Simulation summary

HSE06 ΔSCF on r²SCAN+rVV10 geometries predicts that a surface N atom (bonded to H and Si, and to Si of the adsorbate; accepting an H bond from N, donating an H bond to N; 0.1 Å above the adsorbate-free surface's top heavy atom) beside the adsorbed product of the step N-H* + SiMe2(NMe2)2 → N-SiMe(NMe2)2* + CH4 on β-Si3N4(0001) with 6.0 NH2 and 6.0 NH per nm² (coverage 0.67 per nm²) (remark: its lab check passed, but had no case like this; the product may have lower forms) has a N 1s binding energy (referenced to the vacuum level of the adsorbate-free surface, calibrated to one measured line) of 401.25 eV and a N 1s BE shift from the substrate signal of 0.81 eV.
HSE06 ΔSCF on r²SCAN+rVV10 geometries predicts that an N atom (in BClH2N; bonded to 2 H and B; accepting an H bond from O, donating an H bond to O) of the adsorbed product of the step O-BCl2* + NH3 → O-BCl(NH2)* + HCl (earlier: BCl3 binds at O-H and loses Cl as HCl) on SiO₂(101) (α-cristobalite, single SiOH: 4.9 nm⁻²) (areal coverage of 0.61 per square nanometer) (remark: its lab check passed, but had no case like this; the product may have lower forms) has a N 1s binding energy (referenced to the vacuum level of the adsorbate-free surface, calibrated to one measured line) of 405.13 eV.